[PBEsol on HSE06 geometries] 4H-CSi, defect pair of a F-on-C substitution and a P-on-C substitution (F_{C}–P_{C}), 4H polytype, charge +1, spin 1/2, on the quasi-cubic site of C and the quasi-cubic site of C, about C1 symmetry, nucleus: C with 4 Si at 1.87 to 1.89 Å, 4.98 Å from the atom with the most spin: carbon-13 contact hyperfine coupling = 29.5 MHz, axial component b of the carbon-13 hyperfine tensor (A∥ = a + 2b) = 2.47 MHz, integrated spin magnetization in the atom's Voronoi volume = 0.028 electrons
[HSE06] cubic diamond (C), defect pair of a substitutional Al dopant and a substitutional N dopant (Al_{C}–N_{C}), charge -1, spin 1/2, about Cs symmetry, nucleus: C with 4 C at 1.53 to 1.55 Å, 2.36 Å from the atom with the most spin: carbon-13 contact hyperfine coupling = 20.3 MHz, axial component b of the carbon-13 hyperfine tensor (A∥ = a + 2b) = 1.56 MHz, integrated spin magnetization in the atom's Voronoi volume = 0.016 electrons, integrated s spin density inside the atomic PAW sphere = 0.003 electrons, Np↑ − Np↓ in the atom's PAW sphere = 0.006 electrons